{"compound": "SiO2 on Si0.5Ge0.5(001) coherently strained to Si", "system": "Si dangling bond (backed by two Si and one Ge, a centre of the Pb family) with added F near the interface, at a depth of 0.9 Å in the Si0.5Ge0.5 from interface 1", "method": "HSE06", "remark": "one site in one model; shallow levels aren't counted; a lower structure may be missing", "sole stable charge state within the Si0.5Ge0.5 band gap [e]": 0.00}
{"compound": "Si dangling bond (backed by one Ge, one O and one Si) with added O near the interface of HfO2/SiO2 on Si0.5Ge0.5(001) strained to Si", "system": "0.6 Å inside Si0.5Ge0.5 from interface 1, the top Si0.5Ge0.5 (001) surface capped by SiO2", "method": "r²SCAN", "remark": "one site in one model; shallow levels aren't counted; a lower structure may be missing; the passivant also bonds to other atoms", "sole stable charge state within the Si0.5Ge0.5 band gap [e]": -1}